Computed values

CuAgScY(1 1 0) surface (P4mm), film thickness 9.5 Å by vdW-DF-cx -> density of states within about 0.2 eV of the Fermi energy 0.865 states/eV per atom
NiTaGe (Pnma) by r²SCAN+rVV10 -> calculated Eg 0.00 eV
BiCuPd₁₄ (Amm2) by hybrid DFT (HSE06) -> density of states within about 0.4 eV of the Fermi energy 0.934 states/eV per atom
Hf2Zr2C3O (R-3m), neutral C vacancy (next to 6 Hf), 32-atom cell by BEEF-vdW -> density of states within about 0.4 eV of the Fermi energy 0.278 states/eV per atom
Ni₄Pt₄Fe (I4/mmm) by MACE-MPA-0 (machine-learned potential) (remark: without LO-TO splitting) -> highest Γ-point phonon frequency 242 cm⁻¹
ordered In₀.₂Ga₀.₈P₀.₈Sb₀.₂ (Imm2) by DFT-PBEsol (remark: without LO-TO splitting) -> highest Γ-point phonon frequency 371 cm⁻¹
ordered In₀.₇₅Ga₀.₂₅Te₀.₃₇₅Se₀.₃₇₅S₀.₂₅ (Cm) by MS1 (remark: doubtful: it includes the strain energy of another functional's geometry) -> mixing energy relative to In₃GaSe₃S and In₃GaTe₃S in the R3m structure 4.438 meV/atom
CrBaO₄(1 1 0) surface (I4₁/amd), film thickness 5.6 Å by PET-OMAD-S (machine-learned potential) -> specific surface energy 0.34 J/m^2
GaIn₆PAs₆ (R3m), Oᵢ⁰ center, cell size N_atoms = 42 by hybrid DFT (HSE06) -> calculated largest Eg near the Fermi energy 0.340 eV, calculated ε(lowest unoccupied) − ε(highest occupied) 0.340 eV
InPd₂Ti (P6₃/mmc) by DFT (r2SCAN) -> average volume per atom 17.3 Å³ per atom
Ca3Mg4 (I4/mmm), (101) surface, 3.7 Å film by DFT-PBEsol -> specific surface energy 0.67 J/m^2
TlKSe₂ (I4/mcm) by DFT (LDA) -> average volume per atom 27.1 Å³ per atom
ordered Ga₀.₈Al₀.₂P₀.₂Sb₀.₈ (R3m) by DFT-PBEsol -> compression modulus 56 GPa
Sn₇Ti₁₀ (P3̄1m), Zr(Ti) center (14-fold site), on 1 of 20 sublattice sites by hybrid DFT (HSE06) (remark: doubtful: it includes the strain energy of another functional's geometry) -> energy of substitution -0.15 eV
Ag3Br5 (C2/m) by GFN1-xTB (tight binding) -> average volume per atom 28.2 Å³ per atom
AgZrHf(1 1 0) surface (P4/mmm), film thickness 4.5 Å by r²SCAN+SOC (remark: doubtful: it includes the strain energy of another functional's geometry) -> specific surface energy 1.81 J/m^2
BiPdS (P2₁3) by vdW-DF2 -> density of states within about 0.4 eV of the Fermi energy 0.408 states/eV per atom
Co8N (Fm-3m), (111) surface, 12.3 Å film by DFT-PBEsol -> density of states within about 0.2 eV of the Fermi energy 1.034 states/eV per atom, degree of spin polarisation around EF -48.59 %, largest local magnetic moment (spin contribution) 1.976 μB
AlCuSTe(0 1 0) surface (Cc), film thickness 11.9 Å by hybrid DFT (HSE06) -> calculated Eg 2.12 eV
LaYNb2O8 (I-4) by SevenNet-l3i5 (machine-learned potential) (remark: doubtful: the cell and its end members may not have kept one structure) -> mixing energy relative to LaNbO₄ and YNbO₄ in the I41/a structure 10.03 meV/atom
Mn₃Ge(3 1 1) surface (Pm3̄m), film thickness 5.4 Å by hybrid DFT (HSE06) -> calculated Eg 0.00 eV; vs measured: bulk Mn3Ge (phase not stated): band gap = 0 eV (a metal, no gap)
AlB2-type ScB₂(101̄1) surface, film thickness 4.3 Å by DFT (r2SCAN) -> average nearest-neighbor distance ⟨dNN⟩ 1.962 Å, slab thickness d between the centres of the outermost atoms 2.413 Å, shortest interatomic distance 1.734 Å
HfZrNb2N4 (P3m1) by DFT-PBEsol -> calculated Eg 0.00 eV
Hg₄CdZnS₂Se₄ (Cm) by hybrid DFT (HSE06) -> calculated Eg 0.71 eV
BaSi2 (P4332), neutral Ag interstitial, 48-atom cell, Ba-rich by hybrid DFT (HSE06) (remark: doubtful: it includes the strain energy of another functional's geometry) -> formation enthalpy 2.59 eV
La₅CSe₄ (I4), Laᵢ⁰ center, cell size N_atoms = 40 by DFT (r2SCAN) -> density of states within about 0.4 eV of the Fermi energy 0.461 states/eV per atom
HfPd14Al (P4/mmm), neutral C interstitial, 32-atom cell, from the pure elements by DFT-PBEsol -> formation enthalpy 0.65 eV
IrNb₂HfO₈ (Cmmm), Oᵢ⁰ center, 24-atom host supercell, chemical potentials taken from the elemental phases by MACE-MPA-0 (machine-learned potential) -> formation enthalpy -0.41 eV
Y2RuCo (Fm-3m) by SevenNet-l3i5 (machine-learned potential) -> G_Hill 19.59 GPa, VRH Young's modulus 54.63 GPa, C11 149.7 GPa, C12 54.95 GPa, C44 9.79 GPa, VRH Poisson's ratio 0.395
KO3Br (R3m), (11-20) surface, 8.9 Å film by DFT-PBEsol -> E_vac − E_CBM 2.59 eV
Zn₄Pt₂Ba, film with its surfaces parallel to the (100) planes, thickness ≈ 8 Å, indices referred to the ordered cell, Mg substituted for the outermost Zn by HSEsol -> work function φ 3.48 eV
AgNiSe₃(0 1 0) surface (C2/m), film thickness 11.6 Å by BEEF-vdW -> density of states within about 0.2 eV of the Fermi energy 0.699 states/eV per atom